Computed values

Crystal, Symmetry, Case, Functional, Remark, Result
C4H5BrN2O, No. 2, at 4 GPa, HSE06+D3(BJ), -, calculated direct band gap 4.517 eV
pyrite-type GeN2, -, -3% uniaxial strain along [111], mBJ, -, harmonic average of the effective mass of holes over crystal directions 0.563 mₑ; median energy of optical transitions 10.10 eV
B3N2As, No. 156, -, PET-OMAD-S (machine-learned potential), -, volume 8 Å3/atom
CsBi4Te6, C2/m, -1% biaxial strain in the (100) plane, GGA-PBEsol, doubtful: the gap is so narrow that the bands may be inverted, electron band mass 0.15 mₑ
KFeO3, No. 221, on the lattice of KOsO3, LAK, -, electronic density of states near the Fermi level (within about 0.2 eV) 0.429 states/eV per atom; spin polarisation in the vicinity of the Fermi level -52.47 %; highest spin magnetic moment among all atomic sites 3.319 μ_B
CoCu6Al7, No. 10, +1.5% biaxial strain in the (001) plane, r2SCAN+rVV10, -, calculated electronic band gap 0.0 eV
CdBH5, No. 15, -0.5% biaxial strain in the (001) plane, DFT-LDA, -, harmonic average of the effective mass of holes over crystal directions 0.996 mₑ
LiAgCrO4, No. 82, on the lattice of LiAgMoO4, GGA-PBEsol, -, calculated electronic band gap 1.6 eV
Zr2PtSiGe, No. 87, -, PET-OMat-S (machine-learned potential), without LO-TO splitting, highest-frequency Γ mode without LO–TO splitting 384 cm⁻¹
AgCu2GaS4, No. 31, -, r²SCAN, -, volume 19 Å3/atom
Ti3NbAlCo, No. 38, -, r²SCAN, -, enthalpy of formation -0.2 eV/atom
Ir2Rh4Al3Ga3, No. 47, -, HSE03+SOC, -, calculated electronic band gap 0.0 eV